At the LAK level, IrBO3 [R-3c] shows a strong-absorption onset (α = 10 μm⁻¹) of 2.568 eV, a reflectance R at λ = 589 nm of 20.00 %, an index of refraction at 589 nm of 2.618, an imaginary part of the refractive index at 589 nm of 0.001, an index of refraction at 193 nm of 2.779 and an imaginary part of the refractive index at 193 nm of 0.487.
At the EV93 level, tetragonal Ta2VO6 [#136] (under biaxial strain of +3% in the (001) plane) (remark: not the ground state) shows a strong-absorption onset (α = 10 μm⁻¹) of 1.252 eV, a reflectance R at λ = 589 nm of 13.70 %, an index of refraction at 589 nm of 1.946, an imaginary part of the refractive index at 589 nm of 0.584, an index of refraction at 193 nm of 2.041 and an imaginary part of the refractive index at 193 nm of 1.408.
At the HSE level, rhombohedral AuRhO2 [#166] shows a strong-absorption onset (α = 10 μm⁻¹) of 2.597 eV, a reflectance R at λ = 589 nm of 26.90 %, an index of refraction at 589 nm of 3.155, an imaginary part of the refractive index at 589 nm of 0.000 and an imaginary part of the refractive index at 193 nm of 1.760.
According to HSE, AgCuIn2S4 [I-42m] has a strong-absorption onset (α = 10 μm⁻¹) of 2.954 eV, a reflectance R at λ = 589 nm of 19.27 %, an index of refraction at 589 nm of 2.548, an imaginary part of the refractive index at 589 nm of 0.195, an index of refraction at 193 nm of 2.444 and an imaginary part of the refractive index at 193 nm of 1.273.
At the GGA-PBEsol level, reidite (ZrSiO4) [I41/a] (at 12 GPa) shows a strong-absorption onset (α = 10 μm⁻¹) of 4.621 eV, a reflectance R at λ = 589 nm of 14.05 %, an index of refraction at 589 nm of 2.200, an imaginary part of the refractive index at 589 nm of 0.000, an index of refraction at 193 nm of 2.704 and an imaginary part of the refractive index at 193 nm of 0.595. When ZrSiO4 (zircon, I41/amd) at ambient pressure is measured, the refractive index is 1.92 (at 589 nm, 298 K).
At the GGA-PBEsol level, cinnabar cadmium telluride (sheared by +3.6% between the [11-20] and [0001] axes) shows a strong-absorption onset (α = 10 μm⁻¹) of 2.065 eV, a reflectance R at λ = 589 nm of 43.53 %, an index of refraction at 589 nm of 4.808, an index of refraction at 193 nm of 1.082 and an imaginary part of the refractive index at 193 nm of 1.964. Measurements on unstrained CdTe (F-43m) find a refractive index of 2.75 (below the absorption edge).
According to r2SCAN+D3(BJ), GeF4 [I-43m] (at 3 GPa) has a strong-absorption onset (α = 10 μm⁻¹) of 6.503 eV, a reflectance R at λ = 589 nm of 3.462 %, an index of refraction at 589 nm of 1.457, an imaginary part of the refractive index at 589 nm of 0.000, an index of refraction at 193 nm of 1.740 and an imaginary part of the refractive index at 193 nm of 0.122.
At the GGA-PBEsol level, chalcopyrite-type zinc tin phosphide (under biaxial strain of -2% in the (001) plane) shows a strong-absorption onset (α = 10 μm⁻¹) of 1.785 eV, a reflectance R at λ = 589 nm of 41.55 %, an index of refraction at 589 nm of 4.234, an imaginary part of the refractive index at 589 nm of 1.257, an index of refraction at 193 nm of 1.266 and an imaginary part of the refractive index at 193 nm of 2.566.